Calculated properties

## PbSi₂C₃ (P6₃mc), neutral C antisite on the Si site (C_Si) (site 2 of 2), 36-atom simulation cell
HSE06@PBE results
computed widest band gap in the vicinity of the Fermi level: 1.114 eV
computed E_LUMO − E_HOMO: 1.114 eV

## KNaSe (F-43m)
DFT (PBE) results
bulk modulus K: 19 GPa